[HSE06] Si, nearest-neighbor Te_Si–Zn_Si pair, charge +1, spin 1/2, about Cs symmetry, nucleus: Si with 4 Si at 2.36 to 2.37 Å, 3.8 Å from the atom with the most spin, mean of 2 alike (remark: probably depends on the cell's size; the isotropic part lacks core polarization): ²⁹Si principal hyperfine coupling constant (smallest in magnitude) = -2.81 MHz, ²⁹Si A-tensor principal component of second-largest magnitude = -3.32 MHz, largest-magnitude principal value of the ²⁹Si hyperfine tensor = -16.1 MHz